Simulation summary

Calculations on the reaction O-H* + Ru(PhEt)(Et-chd) → O-Ru(PhEt)(Et-chd·H)* (Ru(PhEt)(Et-chd) = (1-ethyl-1,4-cyclohexadiene)(ethylbenzene)ruthenium) at a full inhibitor layer of acetic acid (bound by AcOH + OH* → C2H3O2* + H2O; 3.4 per nm²), less one molecule per cell, on amorphous SiO₂ with 4.1 OH/nm² (lateral cell area 1.45 nm², under 10 Pa of gas) with transition-state theory on r2SCAN+rVV10 (remark: not checked against measurements; a spectator ligand has slipped on or left its metal; an unconfirmed saddle; crowded by its periodic images; one patch of a glass that a learned potential made; the slab has a lower form; with estimated vibrations) yield an Arrhenius parameter Ea for the rate constant from the adsorbed state at 250 °C of 1.76 eV, a log10(ν / s⁻¹) of the reaction out of the adsorbed state at 250 °C of 13.0, a log10 of the first-order rate constant for reaction of the adsorbed species, in s⁻¹, at 250 °C of -3.9 and a log10 of the one-way (forward) rate per site in s⁻¹ at 250 °C, with no reverse reaction of -12.3.
With transition-state theory on optB88-vdW//r2SCAN+rVV10, we obtain for the reaction O-H* + Mo(NtBu)2(NMe2)2 → O-Mo(NtBu)2(NMe2)* + HNMe2 (Mo(NtBu)2(NMe2)2 = bis(tert-butylimido)bis(dimethylamido)molybdenum) at a full inhibitor layer of acetylacetone (enol) (bound by Hacac + OH* → C5H7O2* + H2O; 3.6 per nm²), less one molecule per cell, on amorphous Al₂O₃ with 7.2 OH/nm² (lateral cell area 1.11 nm², under 10 Pa of gas) (remark: not checked against measurements; a lower path may exist; crowded by its periodic images; one patch of a glass that a learned potential made; the slab has a lower form; with estimated vibrations) an Arrhenius parameter Ea for the rate constant from the adsorbed state at 250 °C of 1.97 eV and a log10 of the first-order rate constant for reaction of the adsorbed species, in s⁻¹, at 250 °C of -10.5.
With transition-state theory on optB88-vdW//r2SCAN+rVV10, we obtain for the reaction Ru(EtCp)2 → C14H17Ru* + H* (by C-H scission; Ru(EtCp)2 = bis(ethylcyclopentadienyl)ruthenium) on clean (111) facet of Cu (lateral cell area 0.88 nm², under 10 Pa of gas) (remark: r2SCAN+rVV10 missed its lab check on sticking probabilities; crowded by its periodic images; with estimated vibrations) an Arrhenius parameter Ea for the rate constant from the adsorbed state at 250 °C of 1.16 eV, a log10 of the first-order rate constant for reaction of the adsorbed species, in s⁻¹, at 250 °C of 1.2, a log10(k_rev/s⁻¹) at 250 °C of 5.7 and a log10 of the reaction probability per impingement at T = 250 °C of -4.9.
With transition-state theory on optB88-vdW//r2SCAN+rVV10, we obtain for the reaction HfCp(OMe)3 → C8H13HfO3* + H* (by C-H scission; HfCp(OMe)3 = (cyclopentadienyl)trimethoxohafnium) at a full inhibitor layer of aniline (bound by aniline → C6H6N* + ½ H2; 1.9 per nm²), less one molecule per cell, on bare Ru(0001) (1.57 nm² cell, gas at 10 Pa) (remark: not checked against measurements; with estimated vibrations) an Arrhenius parameter Ea for the rate constant from the adsorbed state at 250 °C of 0.52 eV, a log10 of the first-order rate constant for reaction of the adsorbed species, in s⁻¹, at 250 °C of 8.1, a log10(k_rev/s⁻¹) at 250 °C of 3.1 and a log10 of the reaction probability per impingement at T = 250 °C of -0.1.